Computed values

According to r2SCAN+rVV10, C14H15BrO (P21) has a Pugh's ratio B/G of 3.05, a longitudinal wave velocity of 3.39 km s⁻¹, a transverse elastic wave velocity v_t of 1.62 km s⁻¹, an average acoustic velocity of 1.82 km s⁻¹, a characteristic Debye temperature Θ of 257 K and a lower limit of lattice thermal conductivity of 0.83 W m-1 K-1.
At the r2SCAN+rVV10 shifted to the HSE06 gap level, C12H13O9Rb (P-1, triclinic) shows a direct absorption edge (α = 1 μm⁻¹) of 5.55 eV, a calculated optical absorption onset relative to E_g of 0.03 eV, a direct absorption edge (α = 10 μm⁻¹) of 6.46 eV, a direct absorption coefficient at 589 nm of 0.00 per μm and an ideal PCE at 0.5 μm absorber thickness (direct transitions only) of 0.0 %.